First-principles data

crystal, case, method, remark, smallest bonded Al–Al distance [Å], largest bonded Al–Al distance [Å], bond length between surface Al and adsorbate N [Å]
bare Al(111), "surface Al atom (bonded to 8 Al, and to N of the adsorbate; 0.1 Å above the adsorbate-free surface's top heavy atom; one of 2 alike) beside intact adsorbed NO, coverage 0.91 per nm²", r2SCAN+rVV10, "at best metastable, as a reacted form is lower", 2.73, 3.00, 1.86